r2SCAN+rVV10 gives the etch step (*O)3TiF + HF(g) + H2O(g) → (*O)2TiF2···*OH + H2O(g) (HF adding across the Ti-O back bond, with H2O as the proton's relay; Ti in place of the reacting Si atom) on α-cristobalite SiO2(101) with 4.9 single silanols per nm² (1.63 nm² cell) (remark: not checked against measurements; a lower adsorbed state, with the proton already passed, may exist) an E(slab with both reactants co-adsorbed) − E(slab) − ΣE(isolated molecules) of -1.62 eV.